{"compound": "solid solution of 20% Ge in Si grown at 700 °C and containing 10^19.02 Ga dopant atoms per cm³", "method": "VASP (PBEsol with hybrid band edges)", "log10 of the holes per cm³": 19.02, "acceptor level [eV]": 0.0361, "log10 of the compensating charge per cm³": 12.03, "supersaturation [eV]": -0.114}
{"compound": "O₁₀Pb₂Sr₂Ti₃", "space_group": "Fmm2", "method": "r2SCAN+rVV10", "net magnetic moment [μB/atom]": 0.00}
{"compound": "strontium pyrotantalate (Sr₂Ta₂O₇)", "space_group": "Fd3̄m", "method": "r2SCAN", "formation energy [eV/atom]": -3.27}
{"compound": "Si: silicon with 1 As, 2 N and 1 H added, in charge state +1, structure f458e0", "method": "Our DFT code (PBEsol)", "energy from the start [eV]": -0.64}